First-principles data

A Zn atom (neighbours O at 1.90, 1.92 and 2.00 Å; H at 1.76 Å; nearest metal Zn at 3.13 Å; 1.76 Å from the defect) at an O vacancy holding one H (charge +1; as H on metal; the missing O was bonded to 3 In and 1 Zn; nearest metals Zn at 2.2 Å, In at 2.2 Å, In at 2.3 Å, In at 2.3 Å and Zn at 3.4 Å) in indium zinc oxide (amorphous, 2 In per 1 Zn) was studied in LAK ΔSCF on r2SCAN geometries (remark: not checked against measurements; a learned potential made the glass; without the cell's charged background, about 0.2 eV higher per unit of positive charge), where its EB(Zn 2p) − ⟨EB(Zn 2p, defect-free film)⟩ equals 0.17 eV.
Within HSE06-D3//r2SCAN+rVV10, Si2H6 on the Si(100)-(2×1):H surface, one H on every dimer atom (molecular adsorbate, areal density 0.85 nm⁻²) (remark: not checked against measurements) is found to have a binding energy to the surface (negative if bound) of -0.53 eV.
Within DD-RSH-CAM, an interstitial chlorine atom in alpha-aluminium fluoride (R-3c) is found to have a nearest-neighbour Cl–F distance, charge state +1 of 1.82 angstrom and a nearest-neighbour Cl–F distance, charge state 0 of 2.35 angstrom.
An O atom (bonded to 1 In and 3 Zn; 3.76 Å from the defect) at an O vacancy holding two H (charge 0; as two H on metals; the missing O was bonded to 2 In and 1 Ga; nearest metals Ga at 1.8 Å, In at 2.1 Å, In at 2.4 Å, Ga at 3.4 Å and Zn at 3.5 Å) in amorphous phase of In-Ga-Zn-O with 3:1:2 cation stoichiometry was studied in HSE06 on r2SCAN geometries (remark: such values missed their lab check; a learned potential made the glass; the sign means little, as η is near 1), where its oxygen-17 quadrupolar coupling C_Q equals 2.49 MHz.
pseudomorphic Rh on bare cubic TaN(100) was studied in DFT (PBEsol) (remark: the same calculation in r2SCAN+rVV10 missed its lab check on wetting; depends on the slab's thickness, as the crystal is unstable; a layer relaxed to another structure in this method; includes a change of the substrate itself; a form with a torn or sheared substrate is lower; a soft, vacancy-free slab, unlike the real crystal; the slab's layers can slide, which moves energies by 0.2 eV), where its ΔEf (ML 2) per atom vs. unstrained bulk metal equals 0.78 eV.
polar orthorhombic (Pca21) HfO2 with La on 12.5% of the cation sites and compensating vacancies on 3.12% of the O sites (fully relaxed, single Hf28La4O62 SQS) was studied in HSE06 on r2SCAN+rVV10 geometries (remark: not checked against measurements), where its calculated VBM–CBM gap (counting any defect levels) equals 5.64 eV.
An O atom (bonded to 2 In and 1 Ga; 2.49 Å from the defect) at interstitial H (charge +1; as a hydroxyl; nearest metals Ga at 2.4 Å, In at 2.7 Å, Ga at 2.8 Å, Ga at 3.0 Å and In at 3.2 Å) in indium gallium oxide (amorphous, 2 In per 1 Ga) was studied in r2SCAN meta-GGA (remark: not checked against measurements; a learned potential made the glass; without the cell's charged background, about 0.2 eV higher per unit of positive charge; with the core hole its sign may differ), where its initial-state chemical shift of the O 1s binding energy from its mean in the defect-free film equals 0.36 eV and its O 1s binding energy shift without final-state effects, relative to the same atom in the absence of the defect equals 0.05 eV.
a shorted metal-ferroelectric-metal structure of Pca2_1 HfO2(001) with V(110) as top and bottom electrodes (abrupt single-domain model, 8 cation planes across the film, bcc V lattice-matched to the film by strain, cubic fluorite as the polarization reference) was studied in PBEsol with a finer k-mesh on r2SCAN+rVV10 geometries (remark: the same calculation in r2SCAN+rVV10 missed its lab check; includes any change in the interface's bonding), where its electron barrier change ΔΦn upon polarization switching (away from the electrode minus toward it) equals 0.29 eV.
The reaction O-H* + HfCpCl3 → O-Hf(C5H5)Cl2* + HCl (HfCpCl3 = trichloro(cyclopentadienyl)hafnium) at a full inhibitor layer of bis(dimethylamino)dimethylsilane (bound by SiMe2(NMe2)2 + H* → SiC4H12N* + C2H7N; 2.1 per nm²), less one molecule per cell, on amorphous SiO2 surface bearing 4.1 OH groups per nm² (at a gas pressure of 10 Pa, in a 1.45 nm² simulation cell) was studied in transition-state theory on r2SCAN+rVV10 (remark: not checked against measurements; one patch of a glass that a learned potential made; the reference layer relaxed to a lower form; the slab has a lower form; with estimated vibrations), where its log10 of net reaction events per site per second at 150 °C, disregarding competing reactions equals -1.1, its log10 of net reaction events per site per second at 250 °C, disregarding competing reactions equals -1.2 and its log10 of net reaction events per site per second at 350 °C, disregarding competing reactions equals -1.2.
An O atom (bonded to 2 In and 2 Zn at 1.99 to 2.17 Å) in amorphous In-Ga-Zn oxide (In:Ga:Zn = 3:1:1) (defect-free, quenched sample 3) was studied in HSE06 on r2SCAN geometries (remark: such values missed their lab check; a learned potential made the glass), where its oxygen-17 quadrupolar coupling C_Q equals 3.29 MHz.
Within r2SCAN+rVV10, polar orthorhombic (Pca21) Hf0.5Zr0.5O2 with N on 1.56% of the anion sites and F on 1.56% of the anion sites (stress-free, one quasi-random Hf16Zr16O62NF cell) is found to have a Hf effective coordination number of 6.8, a mean bond distance of Hf to its bonded neighbours of 2.135 angstrom, a Zr effective coordination number of 6.7, a mean bond distance of Zr to its bonded neighbours of 2.145 angstrom, an O effective coordination number of 3.4 and a mean bond distance of O to its bonded neighbours of 2.138 angstrom.
Within ωB97M(2)//PBE0-D3(BJ), the gas-phase reaction Se(OEt)2 + H2O → Se(OH)(OEt) + EtOH (remark: not checked against measurements; the barrier from the reactants' complex may be much higher) is found to have a single-step enthalpy barrier at 298 K from separated reactants of 122.8 kJ mol⁻¹.
Within RPBE//rev-vdW-DF2, the reaction Pt(CH3)2(CO)2(g) + 1/2 Si2H6(g) → PtSi(s) + 2 CO(g) + 3/2 H2(g) + 2 CH3(g) (remark: this method missed its lab check, putting depositions too far uphill) is found to have an electronic contribution to the reaction energy of 2.70 eV, a reaction free energy ΔG(T = 200 °C, pi = 1 bar for each gas) of -0.12 eV, a reaction free energy ΔG(T = 300 °C, pi = 1 bar for each gas) of -0.62 eV and a reaction free energy ΔG(T = 400 °C, pi = 1 bar for each gas) of -1.13 eV.
rocksalt MgO with 2 Mg replaced by Be in a supercell of 16 formula units (one quasirandom supercell, relaxed to zero stress, Cm, pseudocubic axes chosen so that a ≤ b ≤ c) was studied in DFT (PBEsol) (remark: not checked against measurements), where its length of lattice vector a equals 4.185 angstrom, its unit-cell edge length b equals 4.185 angstrom, its unit-cell dimension c equals 4.199 angstrom, its volume per formula unit equals 18.38 Å^3 and its maximum absolute deviation of the lattice angles α, β, γ from 90° equals 0.6 deg.
Within r2SCAN molecular dynamics, a recoiling O atom in Al2O3 (corundum structure, bonded to 4 Al, 190-atom cell at 0 K, kicked along [-0.57 1 -0.43 -0.25], 48° from pointing at a bonded neighbour, on a line that passes 1.1 Å from the O atom 4.5 Å ahead) (remark: this method missed its lab check in oxides; from the kinematics of one head-on collision with a free atom) is found to have a minimum incident H ion energy to transfer the threshold displacement energy (any surviving defect) of 139 eV, a minimum incident He ion energy to transfer the threshold displacement energy (any surviving defect) of 48.6 eV, a minimum incident B ion energy to transfer the threshold displacement energy (any surviving defect) of 32.3 eV, a minimum incident F ion energy to transfer the threshold displacement energy (any surviving defect) of 31.3 eV, a minimum incident Ar ion energy to transfer the threshold displacement energy (any surviving defect) of 38.1 eV and a minimum incident As ion energy to transfer the threshold displacement energy (any surviving defect) of 53.6 eV.
Within r2SCAN meta-GGA, the platinum thallium silicide Pt5TlSi (P4/mmm) (r2SCAN-relaxed structure) is found to have a ρ₀λ product along a (constant mean free path approximation) of 13.0 ×10⁻¹⁶ Ω m², a ρ₀λ product along c (constant mean free path approximation) of 17.3 ×10⁻¹⁶ Ω m² and a ratio λ/⟨σ⟩ of mean free path to direction-averaged conductivity (constant λ) of 14.2 ×10⁻¹⁶ Ω m².
Within r2SCAN+rVV10, GaMe3 adsorbed on bare Rh(111) (coverage 1.01 per nm², reacted: split into GaCH3 (on Rh) and 2 × CH3 (on Rh), 2 Ga-C bonds opened) (remark: this method missed its lab check) is found to have an E_ads for reactive adsorption from the gas phase (negative if exothermic) of -2.99 eV.
gaseous Co(SiCl3)(CO)2 (name: dicarbonyl(trichlorosilyl)cobalt) was studied in ωB97M-V//ωB97X-D3(BJ) (remark: a ground state's spin is unsure), where its ground state multiplicity M equals 3.
Within PBE0-D3(BJ)/SMD//B3LYP-D4 with no outer waters, the aqueous conversion of [WO2(HPO4)(H2PO4)(OH)(H2O)]²⁻ (distorted octahedral, singlet, ligand bound by 2 phosphoryl O, protonated at phosphoryl O ×3) to [WO2(HPO4)2]²⁻ (octahedral, singlet, ligand bound by 4 phosphoryl O, protonated at phosphoryl O ×2) (balanced by liquid water; ligand, in any protonation state: phosphate) (remark: not checked against measurements) is found to have a ΔG° at 25 °C of 7.3 kJ mol⁻¹.
Within r2SCAN+rVV10, α-PbO2-type TiO2 with 1 Bi for Ti and 1 F for O in 8 formula units (lowest arrangement found, stress-free, space group P1) (remark: not checked against measurements; the α-PbO2-type cell is partly reconstructed; the α-PbO2-type cell's phonons weren't tested) is found to have an average Ti–ligand bond length of 1.930 angstrom, an effective coordination number (ECoN) of Ti of 5.2, an average Bi–ligand bond length of 2.291 angstrom and an effective coordination number (ECoN) of Bi of 6.
Within RPBE//rev-vdW-DF2, SiH3SiH2 adsorbed on Ru(0001) precovered with 11.8 O per nm² (1.02 nm² cell) (remark: the same calculation in rev-vdW-DF2 missed its lab check on clean surfaces; an adsorbate has partly split; an adsorbed state may be short-lived) is found to have a ΔΔE_ads vs. clean surface (positive = weaker binding) of 3.45 eV.
the gas-phase reaction CoI2 → CoI + I was studied in a collision-limit estimate on ωB97M-V//PBE0-D3(BJ) with Lindemann falloff (remark: not checked against measurements; unsure, as CCSD(T) disagrees; spin-orbit coupling is treated only roughly), where its log10 of the upper limit to the rate constant in s⁻¹ at 300 °C in 100 Pa of N2 equals -12.9.
Within HSE06 on r2SCAN geometries, an O atom (bonded to 1 In and 2 Ga; 2.92 Å from the defect) at an O vacancy holding one H (charge -1; as H on metal; the missing O was bonded to 1 In, 1 Ga and 1 Zn; nearest metals In at 1.9 Å, Ga at 2.1 Å, Zn at 2.1 Å, Ga at 2.8 Å and Ga at 3.2 Å) in amorphous InGaZnO4 (a-InGaZnO4) (remark: such values missed their lab check; a learned potential made the glass; it may ionize in a larger cell; metals trap two of the electrons, and in HSE06 such forms are almost never as stable as charge +1) is found to have an oxygen-17 quadrupolar coupling C_Q of 5.18 MHz.
the gas-phase reaction Si(NHiPr)(OMe)3 → Si(NH2)(OMe)3 + propene was studied in transition-state theory on r2SCAN-D4//PBE0-D3(BJ) (remark: not checked against measurements), where its lg(k∞/s⁻¹) at T = 200 °C equals -19.3, its lg(k∞/s⁻¹) at T = 300 °C equals -13.6 and its lg(k∞/s⁻¹) at T = 400 °C equals -9.6.